The boron–boron complex (B_C–B_C) in 3C-SiC (3C polytype, charge state -1, S = 1/2, approximately C_2v symmetry) was studied in PBEsol on HSE06 geometries, where its net spin on all the B atoms equals 0.42 electrons, its net spin on all the C atoms equals 0.31 electrons and its net spin on all the Si atoms equals 0.28 electrons. Within hybrid DFT (HSE06), the carbon–vacancy complex (C_B–V_B) in cubic BN in F-43m (0 charge state, spin-1, near-Cs symmetry) is found to have a net spin on all the B atoms of -0.03 electrons, a net spin on all the C atoms of 0.00 electrons and a net spin on all the N atoms of 2.03 electrons.